SrMoN2 in P4/nmm
functional: r²SCAN
magnetic moment: 0.00 μB per atom

tetragonal Co2NaSe2 in I4/mmm
functional: r²SCAN
magnetic moment: 0.00 μB per atom

Cs<sub>2</sub>CrI<sub>4</sub> in Cmce, no. 64
functional: r²SCAN+rVV10
volume per atom: 43.9 Å3/atom

KCrSe<sub>2</sub> in R-3m, no. 166
functional: r²SCAN
calculated bandgap: 1.24 eV

Gd6WO12 in R-3
functional: r²SCAN+U
heat of formation: -3.56 eV per atom
lab value: Gd6WO12 (phase not stated): formation enthalpy -6410.3 kJ/mol (298 K)

lanthanum oxyselenide in I4/mmm, no. 139
functional: r²SCAN+rVV10
calculated bandgap: 2.94 eV

KMoF<sub>3</sub> in I4/mcm, no. 140
functional: r²SCAN
current spin polarization along the optimal direction: 0.0 %
largest altermagnetic splitting between spin-up and spin-down bands: 0.00 eV
average AM spin splitting: 0.000 eV
energy of the lowest non-altermagnetic order relative to the lowest altermagnetic order: -39.1 meV per magnetic atom

ZrH in Pm-3
functional: r²SCAN
ħω_p (minimum over directions): 1.76 eV
maximum directional plasma frequency ω<sub>p</sub>,max: 1.76 eV
root mean square Fermi velocity: 2.78 10⁵ m/s
resistivity × mean free path (ρλ): 48.5 10⁻¹⁶ Ω m²
minimum ρλ over the transport axes: 48.5 10⁻¹⁶ Ω m²
worst-axis ρλ product: 48.5 10⁻¹⁶ Ω m²

cobaltic fluoride in C2/c, no. 15
functional: r²SCANh
maximum atomic magnetic moment μ<sub>max</sub>: 3.12 μ_B
magnetic polarization J: 0.00 T
energy by which FM order is favored over the best competing order: -130 meV per magnetic atom
lab value: CoF3 (R-3c): ordered moment 4.4 μB (for Co, 4.2 K)

Rb2MnF4 in I4/mmm
functional: r²SCANh
maximum atomic magnetic moment μ<sub>max</sub>: 4.24 μ_B
magnetic polarization J: 0.00 T
energy by which FM order is favored over the best competing order: -26 meV per magnetic atom

La<sub>2</sub>Mn<sub>3</sub>O<sub>9</sub> in Cmmm, no. 65
functional: r²SCAN
volume per atom: 11.5 Å3/atom

ZrCoH3 in Cmcm
functional: r²SCAN+rVV10
heat of formation: -0.46 eV per atom

Cs<sub>2</sub>CuVS<sub>4</sub> in Fddd, no. 70, compare: mixture
functional: RPBE against the same mixture
RPBE energy relative to the mixture of competing phases: -30 meV atom⁻¹

WFe<sub>4</sub>NiAl<sub>4</sub> in P4/nmm, no. 129
functional: GGA-PBEsol
ρ: 8.14 g cm⁻³
electronic DOS g(E<sub>F</sub>): 0.32 per eV per atom

AuBe2 in Fd-3m
functional: r²SCAN
ρ: 10.86 g cm⁻³
energy relative to competing phases: 9 meV atom⁻¹
cohesive energy per atom: 3.79 eV per atom
electronic DOS g(E<sub>F</sub>): 0.12 per eV per atom

TiTa<sub>2</sub>C<sub>3</sub> in P6<sub>3</sub>/mmc, no. 194
functional: r²SCAN
ρ: 11.23 g cm⁻³
cohesive energy per atom: 8.01 eV per atom
electronic DOS g(E<sub>F</sub>): 0.27 per eV per atom